Cd1 Li2 Pb1 (Fm-3m), magnesium atom occupying a cadmium lattice site, site fraction 1/8
functional: GGA-PBEsol
cell length a: 6.731 angstrom
doped-site bond distance d_avg, averaged over the 8 nearest neighbours: 2.972 angstrom
change in cell volume per atom: 0.273 %

Bi1 Cs1 F6 (R-3), (11-20) facet, 12.0 Å thick film
functional: HSE06@PBE
computed energy gap: 5.4 eV

NbRu2Al (Fm-3m), neutral Nb-on-Al antisite, 32-atom cell
functional: GGA-PBEsol
remark: doubtful
N(E) within ~0.4 eV of EF: 0.259 states/eV per atom

Nb1 O1 S7 Ta1 W2 (Cm)
functional: r²SCAN
N(E) within ~0.4 eV of EF: 0.312 states/eV per atom

Br3 Cl3 Cs2 Ti1 (R3m), (11-20) facet, 3.7 Å thick film
functional: r²SCAN+rVV10
electron affinity (EA): 4.5 eV

As1 S1 Se2 Tl3 (Cm)
functional: r²SCAN
volumetric mass density: 7.092 g/cm3
mean nearest-neighbour (NN) spacing: 2.647 angstrom
cell length a: 7.544 angstrom
lattice parameter b: 9.886 angstrom
c: 6.243 angstrom
angle β between the conventional lattice vectors a and c: 118.0 deg

Nb1 Si4 W1 (C2/m), (100) facet, 4.0 Å thick film
functional: GGA-PBEsol
work function Φ: 4.4 eV

ordered NiGe0.5Si0.5 (Pmc2_1), (010) facet, 5.6 Å thick film
functional: GGA-PBE
N(E) within ~0.2 eV of EF: 0.641 states/eV per atom

4H-CdI2 (P6_3mc), tellurium atom occupying an iodine lattice site (site 1 of 2), site fraction 1/16
functional: PBE+D3
remark: doubtful
net magnetic moment of the simulation cell (spin only): 1 μ_B

HfSTe, neutral Te vacancy in a sheet, under +2.4% of biaxial strain in its plane, 36-atom cell
functional: GGA-PBEsol
remark: doubtful
work function Φ: 4.5 eV

TiBrCl (P4/nmm), (100) surface, 11.5 Å film
functional: HSEsol
net magnetization: 0.7 Bohr magnetons per atom

Al1 In1 O3 (R3m), (11-20) facet, 9.7 Å thick film
functional: WC
electron affinity (EA): 4.4 eV